Computed values

In-Ta co-doped m-HfO₂ (P21/c), 12.5 cat% In and 12.5 cat% Ta, stress-free, Hf₂₄In₄Ta₄O₆₄ SQS supercell, one configuration | DFT (PBEsol) | direction-averaged clamped-strain static permittivity: 19.3 | minimum principal value of the static relative permittivity tensor at fixed strain: 15.7 | intermediate principal static dielectric constant at constant strain: 20.3 | largest eigenvalue of the static dielectric tensor at fixed strain: 21.9
EtSH adsorbed on hydroxylated anatase TiO2(001), with 4.7 terminal OH per nm², associative (non-dissociative) adsorption at 0.78 nm⁻² | RPA@PBEsol//r²SCAN+rVV10 (remark: not checked against measurements; the real surface's reconstruction is left out) | ΔE_ads (negative means binding): -0.54 eV
gas-phase reaction Si(CH3)3(OCH3) + Si(NH2)(OSiH3)3 → Si(CH3)3(NHSi(OSiH3)3) + CH3OH, second reactant: a molecular model of an amino group on oxide; surface modeled: silicon oxynitride | ωB97M-V//ωB97X-D3(BJ) (remark: not checked against measurements) | activation enthalpy ΔH‡ at 298 K for the singlet pathway from isolated reactants: 130.6 kJ/mol
Ge [Fd3̄m], Hf_Ge at the 30° Shockley partial, Burgers vector 1/6⟨112⟩, line along ⟨110⟩, glide plane (111), core structure: glide set, with its core atoms paired along the line, one defect per 16.1 Å of line | DFT (r2SCAN) | shortest bond length of Hf at the dislocation core in the 0 charge state: 2.58 Å | Loewdin partial charge of the hafnium atom at the dislocation core, for overall defect charge 0: 0.58 e | distance of the lowest-energy site from the dislocation core centre, charge state 0: 1.5 Å | excess Voronoi volume, in the undecorated dislocation core, of the lowest-energy site for defect charge 0: 1.7 %
amorphous In-Zn mixed oxide with a molar In-to-Zn ratio of 1:1, O vacancy (charge +1; the missing O was bonded to 2 In and 1 Zn; nearest metals In at 2.0 Å, Zn at 2.1 Å, In at 2.2 Å, In at 3.1 Å and In at 3.3 Å) | DFT (r2SCAN) (remark: not checked against measurements; a learned potential made the glass; it may ionize in a larger cell; this form is never the stable one in HSE06) | standard deviation of the complete electron paramagnetic resonance line shape from hyperfine coupling to indium, gallium and hydrogen nuclei: 331.7 mT | second-moment width √M_2 of the full In, Ga and H ESR hyperfine envelope omitting the nucleus with the largest share of M_2: 24.3 mT | unpaired-spin participation ratio relative to the cell size (about 160 atoms): 0.049
a-SiO₂ surface with OH coverage of 4.1 nm⁻², etch step (*O)3Si(OH) + H2O(g) → (*O)2Si(OH)2 + *OH (H2O breaking the Si-O back bond, with a neighbouring group of the surface as the proton's relay), at the Si atom initially coordinated to four O atoms at 1.59, 1.62, 1.64 and 1.65 Å, breaking the 1.65 Å bond, 1.45 nm² supercell | HSE06-D3(BJ)//r²SCAN+rVV10 with a ωB97M-V cluster correction (remark: r2SCAN+rVV10 missed its lab check on barriers; a higher saddle may lie on the way; one patch of a glass that a learned potential made; one site of one small amorphous model; the surface is metastable, as it has a lower form) | E_act (adsorbed reactants → TS): 1.65 eV | transition state energy E_TS referenced to the free reactants: 1.01 eV | reverse barrier height: 1.71 eV
bare Mo(110), F atom (bonded to 3 Mo of the surface; one of 3 alike) of the adsorbed product of the step WF4* → WF3* + F* (earlier: WF6 dissociates at its bond to F, then the fragment gives F to the face), coverage 0.89 per nm² | PBEsol ΔSCF on r²SCAN+rVV10 geometries (remark: not checked against measurements; the product may have lower forms) | F 1s core-level shift (CLS) from F bound to W in gas-phase WF₆ after conversion to the vacuum scale by adding the adsorbate-free surface's work function: -3.93 eV
*Mo(NH)Br₃ → *MoBr₃ + *NH on β-Mo₂N(001) (Mo/N-terminated) | RPBE//rev-vdW-DF2 (remark: the program warned about an electronic state; a reactant or product has no intact minimum) | intrinsic activation energy of the surface step, from the adsorbed reactant: 1.32 eV
elementary step SiHBr₃* + * → SiBr₃* + H* on C54-TiSi₂(111) with Si termination | harmonic transition-state theory on r²SCAN+rVV10//rev-vdW-DF2 (remark: the same calculation in rev-vdW-DF2 missed its lab check on barriers; no saddle, as the path falls straight to the products) | log10 of the forward rate coefficient in s⁻¹ at 200 °C: 13.0 | log10 of the forward rate coefficient in s⁻¹ at 300 °C: 13.0 | log10 of the forward rate coefficient in s⁻¹ at 400 °C: 12.9 | common logarithm of the rate constant of the back reaction in s⁻¹ per site, at 300 °C and unit coverages: 5.7 | log10 γ at 300 °C, γ = reaction probability per gas-surface collision: -0.4
monoclinic ZrO₂, substitutional Co impurity at the Zr site, most stable geometry for each charge state | DFT (r2SCAN) (remark: not checked against measurements) | relaxation volume for q = -2, E_F at the VBM: 2.3 Å3 | relaxation volume in charge state -2 with the Fermi level at the conduction band minimum: 2.0 Å3
antipolar orthorhombic (Pbca) Hf0.5Zr0.5O2 with N on 9.38% of the anion sites and compensating vacancies on 4.69% of the O sites, stress-free, one quasi-random Hf16Zr16O55N6 cell | DFT (LDA) (remark: not checked against measurements; a more distorted form of the stress-free polar phase is lower) | energy relative to the polar orthorhombic Pca2_1 phase: -17.2 meV per formula unit
SiFCH₃ on the silicon-terminated PtSi(011) surface, Miller index referred to axes b < a < c | rev-vdW-DF2 | minimum Si-Si bond length between adsorbate and surface: 2.41 Å | C–H bond distance in the adsorbate: 1.10 Å | C–Si bond distance in the adsorbate: 1.87 Å | Si–F bond distance in the adsorbate: 1.62 Å
gaseous PbCl4, name: lead tetrachloride | r²SCAN-D4//ωB97X-D3(BJ) (remark: not checked against measurements) | vertical IE: 11.18 eV | adiabatic ionization potential: 10.81 eV | vertical electron affinity (VEA): 2.87 eV | adiabatic electron affinity: 3.94 eV | vertical detachment energy (VDE) of the anion: 4.35 eV
gas-phase reaction Zn(C5Me5)2 → Zn(C5Me5) + C5Me5 | PBE0-D3(BJ) (remark: not checked against measurements) | bond dissociation energy at 298 K (as an enthalpy): 219.7 kJ/mol | reaction entropy at 298 K and 1 bar: 198 J/(mol K)
periodic bulk crystal of La₂O₃ [P-3m1], etch reaction 1/2 La2O3(s) + 3 HCl(g) + 2 PMe3(g) → LaCl3(PMe3)2(g) + 1.5 H2O(g) | RPBE//r²SCAN+rVV10 (remark: only r2SCAN+rVV10 has a lab check's verdict; the last uptake includes an O atom's return to its site) | energy change of the overall reaction per etched atom: -1.99 eV
vitreous InGaZnO₄, one He atom | transition-state theory on r²SCAN+rVV10 (remark: not checked against measurements; a learned potential made the glass; uncertain by an order of magnitude or more; a real film may be far more permeable; in some cells the energy may include a settling of the glass) | common logarithm of the infinite-dilution permeability in mol m⁻¹ s⁻¹ Pa⁻¹ at T = 25 °C (median of 5 supercells): -40.9 | common logarithm of the infinite-dilution permeability in mol m⁻¹ s⁻¹ Pa⁻¹ at T = 200 °C (median of 5 supercells): -30.8 | common logarithm of the infinite-dilution permeability in mol m⁻¹ s⁻¹ Pa⁻¹ at T = 400 °C (median of 5 supercells): -25.6